amorphous InZnO_x (In/Zn = 2/1), In atom (bonded to 5 O at 2.06 to 2.24 Å) (the lower in coupling of 2 such), non-defective cell, melt-quench realization 8 by r²SCAN (remark: such values missed their lab check, which had only other elements; a learned potential made the glass) -> quadrupole coupling C_Q of ¹¹⁵In -164 MHz, field-gradient asymmetry η 0.14